Simulation summary

According to r²SCAN, Sn2Cd2SeTe3 [Pm] has a hole effective mass (harmonic mean over directions) of 0.539 m₀ and a frequency of the highest optical mode at Γ in the computed cell of 170.8 cm⁻¹. According to r²SCAN, LaScNi2Ga2 [P-3m1, #164] has an average volume per atom of 18.4 A^3/atom. According to HSE06+D3, ordered BiSeI0.5Br0.5 [Pm, #6] ([001] axis strained by +2.4%, remaining dimensions unchanged) (remark: without LO-TO splitting) has an ω_max(Γ) of 182 cm⁻¹. At the PET-MAD-S 1.6 (machine-learned potential) level, B2 RuAl [Pm-3m, #221] (biaxial ε_∥ = -0.5%, (110) plane) shows a strain energy per atom of 0.812 meV/atom and an average in-plane stress (σ_xx + σ_yy)/2 (tensile > 0) of -1.999 GPa.